Calculated properties

compound & system & functional & remark & thermodynamic threshold (T = 0 K) [eV] \\
\hline
dissociative electron capture by AlF to give Al + F⁻ in the gas phase & - & B2GP-PLYP-D3(BJ)//ωB97X-D3(BJ) & not checked against measurements & 3.54 \\
gas-phase dissociative ionization e⁻ + EtC≡CEt → CH3CHCCCH2CH3 + H⁺ + 2 e⁻ & parent molecule: 3-hexyne & ωB97M-V//ωB97X-D3(BJ) & - & 17.15 \\
gas-phase reaction e + RhS → S⁺ + Rh + 2e & - & r2SCAN-D4//ωB97X-D3(BJ) & not checked against measurements; a ground state's spin is unsure; an atom's spin-orbit lowering may be too small & 14.18 \\
gas-phase dissociative electron attachment e⁻ + CH2FCH=CH2 → allyl + F⁻ & parent molecule: 3-fluoropropene, allyl: allyl radical & ωB97M-V//ωB97X-D3(BJ) & not checked against measurements & 0.83 \\
capture of a free electron by vapor-phase SnH₃(NiPr₂) with dissociation to SnH₃⁻ + NiPr₂ & - & B2GP-PLYP-D3(BJ)//ωB97X-D3(BJ) & not checked against measurements & 0.75 \\
the gas-phase dissociative electron attachment e⁻ + Nb(SH)4 → Nb(SH)3 + SH⁻ & - & r2SCAN-D4//ωB97X-D3(BJ) & not checked against measurements & 1.31 \\
the gas-phase dissociative electron attachment e⁻ + GaH2(NEtMe) → GaH2 + NEtMe⁻ & - & B2GP-PLYP-D3(BJ)//ωB97X-D3(BJ) & not checked against measurements & 2.92 \\
gas-phase ion-pair formation e⁻ + ZnMe2 → ZnMe⁺ + CH3⁻ + e⁻ & - & CCSD(T)//ωB97X-D3(BJ) & not checked against measurements & 10.42 \\